Computed values

the reaction NH₃* + O* → NH₂* + OH* on Mo(110) precovered with 8.0 O per nm² (1.12 nm² surface supercell) was studied in rev-vdW-DF2 (remark: this method missed its lab check on clean surfaces' barriers), where its energy barrier measured from the isolated adsorbed reactants equals 1.04 eV, its Ea of the reverse step, with the products adsorbed apart as the reference equals 0.75 eV and its transition-state energy relative to that on the clean surface, both referenced to the gas phase equals 0.53 eV.
the reaction Ru(acac)* + O* → Ru(CH3C(O)CHC(CH2)O)* + OH* on Ru(0001) (acac: acetylacetonate) was studied in rev-vdW-DF2 (remark: this method missed its lab check), where its energy barrier measured from the isolated adsorbed reactants equals 1.34 eV.